{"compound": "Hf₂₄.₄Ta₆.₅La₁.₆O₆₇.₅ glass", "method": "r2SCAN+rVV10", "remark": "a learned potential made the glass; this method failed its lab check; its conductivities tend to be low", "AF thermal conductivity at 100 K [W/m·K]": 0.399, "AF thermal conductivity at 150 K [W/m·K]": 0.548, "AF thermal conductivity at 200 K [W/m·K]": 0.663, "AF thermal conductivity at 250 K [W/m·K]": 0.749, "AF thermal conductivity at 400 K [W/m·K]": 0.889, "AF thermal conductivity at 500 K [W/m·K]": 0.933}
{"compound": "amorphous Zn42Sn31Zr22In5 oxide", "method": "r2SCAN+rVV10", "remark": "a learned potential made the glass; this method failed its lab check; its conductivities tend to be low", "AF thermal conductivity at 100 K [W/m·K]": 0.463, "AF thermal conductivity at 150 K [W/m·K]": 0.627, "AF thermal conductivity at 200 K [W/m·K]": 0.740, "AF thermal conductivity at 250 K [W/m·K]": 0.819, "AF thermal conductivity at 400 K [W/m·K]": 0.940, "AF thermal conductivity at 500 K [W/m·K]": 0.976}
{"compound": "Si₂₀.₆Ge₈.₅Nb₃.₆O₆₇.₃ glass", "method": "r2SCAN+rVV10", "remark": "a learned potential made the glass; this method failed its lab check; its conductivities tend to be low", "AF thermal conductivity at 100 K [W/m·K]": 0.413, "AF thermal conductivity at 150 K [W/m·K]": 0.537, "AF thermal conductivity at 200 K [W/m·K]": 0.616, "AF thermal conductivity at 250 K [W/m·K]": 0.672, "AF thermal conductivity at 400 K [W/m·K]": 0.771, "AF thermal conductivity at 500 K [W/m·K]": 0.807}
{"compound": "amorphous La50Pb19Hf17Bi14 oxide", "method": "r2SCAN+rVV10", "remark": "a learned potential made the glass; this method failed its lab check; its conductivities tend to be low", "AF thermal conductivity at 600 K [W/m·K]": 0.662}
{"compound": "Zr₂₄.₇Nb₇.₄O₆₇.₉ glass", "method": "r2SCAN+rVV10", "remark": "a learned potential made the glass; this method failed its lab check; its conductivities tend to be low", "AF thermal conductivity at 600 K [W/m·K]": 1.18}
{"compound": "germanium-antimony-tellurium glass (40 at.% Ge, 9 at.% Sb and 51 at.% Te)", "method": "r2SCAN+rVV10", "remark": "a learned potential made the glass; this method failed its lab check; its conductivities tend to be low", "AF thermal conductivity at 600 K [W/m·K]": 0.176}
{"compound": "amorphous Sb26Ge5Te69", "method": "r2SCAN+rVV10", "remark": "a learned potential made the glass; this method failed its lab check; its conductivities tend to be low", "AF thermal conductivity at 100 K [W/m·K]": 0.152, "AF thermal conductivity at 150 K [W/m·K]": 0.158, "AF thermal conductivity at 200 K [W/m·K]": 0.161, "AF thermal conductivity at 250 K [W/m·K]": 0.162, "AF thermal conductivity at 400 K [W/m·K]": 0.163, "AF thermal conductivity at 500 K [W/m·K]": 0.163}
{"compound": "SiC₁₀.₃₇₅N₁.₁₂₅ glass (2.609 g/cc)", "method": "r2SCAN+rVV10", "remark": "a learned potential made the glass; this method failed its lab check; its conductivities tend to be low", "AF thermal conductivity at 100 K [W/m·K]": 0.446, "AF thermal conductivity at 150 K [W/m·K]": 0.794, "AF thermal conductivity at 200 K [W/m·K]": 1.12, "AF thermal conductivity at 250 K [W/m·K]": 1.41, "AF thermal conductivity at 400 K [W/m·K]": 1.99, "AF thermal conductivity at 500 K [W/m·K]": 2.22}
{"compound": "germanium-antimony-selenium glass (38 at.% Ge, 26 at.% Sb and 36 at.% Se)", "method": "r2SCAN+rVV10", "remark": "a learned potential made the glass; this method failed its lab check; its conductivities tend to be low", "AF thermal conductivity at 600 K [W/m·K]": 0.183}
{"compound": "SiCN:H glass (9 at.% Si, 63 at.% C, 6 at.% N and 22 at.% H, 2.760 g/cc)", "method": "r2SCAN+rVV10", "remark": "a learned potential made the glass; the glass is under strong stress; this method failed its lab check; its conductivities tend to be low", "AF thermal conductivity at 100 K [W/m·K]": 0.409, "AF thermal conductivity at 150 K [W/m·K]": 0.720, "AF thermal conductivity at 200 K [W/m·K]": 1.00, "AF thermal conductivity at 250 K [W/m·K]": 1.24, "AF thermal conductivity at 400 K [W/m·K]": 1.73, "AF thermal conductivity at 500 K [W/m·K]": 1.92}
{"compound": "Sn₂₃.₂Zn₇.₄Al₆.₃O₆₃.₂ glass", "method": "r2SCAN+rVV10", "remark": "a learned potential made the glass; this method failed its lab check; its conductivities tend to be low", "AF thermal conductivity at 600 K [W/m·K]": 0.949}
{"compound": "silicon-antimony-tellurium-selenium glass (7 at.% Si, 18 at.% Sb, 70 at.% Te and 5 at.% Se)", "method": "r2SCAN+rVV10", "remark": "a learned potential made the glass; this method failed its lab check; its conductivities tend to be low", "AF thermal conductivity at 100 K [W/m·K]": 0.130, "AF thermal conductivity at 150 K [W/m·K]": 0.134, "AF thermal conductivity at 200 K [W/m·K]": 0.136, "AF thermal conductivity at 250 K [W/m·K]": 0.137, "AF thermal conductivity at 400 K [W/m·K]": 0.138, "AF thermal conductivity at 500 K [W/m·K]": 0.138}
{"compound": "amorphous Ge21Te51Se28", "method": "r2SCAN+rVV10", "remark": "a learned potential made the glass; this method failed its lab check; its conductivities tend to be low", "AF thermal conductivity at 100 K [W/m·K]": 0.117, "AF thermal conductivity at 150 K [W/m·K]": 0.121, "AF thermal conductivity at 200 K [W/m·K]": 0.123, "AF thermal conductivity at 250 K [W/m·K]": 0.124, "AF thermal conductivity at 400 K [W/m·K]": 0.125, "AF thermal conductivity at 500 K [W/m·K]": 0.125}
{"compound": "amorphous B58H33Si9 at 1.526 g/cm³", "method": "r2SCAN+rVV10", "remark": "a learned potential made the glass; this method failed its lab check; its conductivities tend to be low", "AF thermal conductivity at 600 K [W/m·K]": 0.492}
{"compound": "SiC₁₉ glass (3.284 g/cc)", "method": "r2SCAN+rVV10", "remark": "a learned potential made the glass; this method failed its lab check; its conductivities tend to be low", "AF thermal conductivity at 600 K [W/m·K]": 3.33}
{"compound": "La₂₇.₇Al₁₇.₇O₂₇.₉N₂₆.₈ glass", "method": "r2SCAN+rVV10", "remark": "a learned potential made the glass; this method failed its lab check; its conductivities tend to be low", "AF thermal conductivity at 100 K [W/m·K]": 0.368, "AF thermal conductivity at 150 K [W/m·K]": 0.502, "AF thermal conductivity at 200 K [W/m·K]": 0.599, "AF thermal conductivity at 250 K [W/m·K]": 0.667, "AF thermal conductivity at 400 K [W/m·K]": 0.772, "AF thermal conductivity at 500 K [W/m·K]": 0.803}